Calculated properties

[r2SCAN meta-GGA] polar orthorhombic ZrO2 with Ge substituting for 6.25% of the cations, (111) film at +2% biaxial strain, one quasi-random Zr30Ge2O64 cell, uniform polarization reversal with oxygen crossing the cation planes, through Pbcm (remark: the same calculation in r2SCAN+rVV10 missed its lab check; the polar phase is strongly distorted; real films switch at far lower fields): homogeneous-switching coercive field from the path's steepest slope, forward = 18.8 MV/cm, theoretical intrinsic coercivity from the steepest slope of the polarization-reversal path, backward = 17.2 MV/cm
[DFT-LDA] wurtzite AlN doped with 25% Sc on the cation sites, (0001) film at +3% biaxial strain, one quasi-random Al36Sc12N48 cell, uniform polarization reversal through the layered hexagonal structure (remark: the same calculation in r2SCAN+rVV10 missed its lab check; real films switch at far lower fields): homogeneous-switching coercive field from the path's steepest slope, forward = 9.0 MV/cm, theoretical intrinsic coercivity from the steepest slope of the polarization-reversal path, backward = 8.6 MV/cm
[DFT-LDA] polar orthorhombic (Pca21) ZrO2 with Y on 6.25% of the cation sites and compensating vacancies on 1.56% of the O sites, (001) film at -3% biaxial strain, one quasi-random Zr30Y2O63 cell, uniform polarization reversal through the tetragonal structure (remark: the same calculation in r2SCAN+rVV10 missed its lab check; real films switch at far lower fields): homogeneous-switching coercive field from the path's steepest slope, forward = 11.8 MV/cm, theoretical intrinsic coercivity from the steepest slope of the polarization-reversal path, backward = 10.9 MV/cm
[r2SCAN meta-GGA] polar orthorhombic (Pca21) Hf0.5Zr0.5O2 with La on 6.25% of the cation sites and compensating vacancies on 1.56% of the O sites, (001) film at -3% biaxial strain, one quasi-random Hf15Zr15La2O63 cell, uniform polarization reversal with the polar and spacer layers swapping roles (remark: the same calculation in r2SCAN+rVV10 missed its lab check; real films switch at far lower fields): homogeneous-switching coercive field from the path's steepest slope, forward = 11.3 MV/cm, theoretical intrinsic coercivity from the steepest slope of the polarization-reversal path, backward = 5.0 MV/cm